{"compound": "InCu3Sb", "space_group": "P-6m2", "method": "r2SCAN+rVV10", "density of states within about 0.2 eV of the Fermi level [states/eV per atom]": 0.363}
{"compound": "SnTl2ZnAs4", "space_group": "I-42m", "system": "lattice parameters set to ZnTl2SnP4 values", "method": "MGGAC", "calculated band gap [eV]": 0.66}